Calculated properties

Calculations on SrLaAsTe in R3m (300 K) with r2SCAN+rVV10 yield a lattice thermal conductivity within one 100 nm grain (a) of 4.9 W/(m K), a lattice thermal conductivity within one 100 nm grain (b) of 4.9 W/(m K) and a lattice thermal conductivity within one 100 nm grain (c) of 4.3 W/(m K).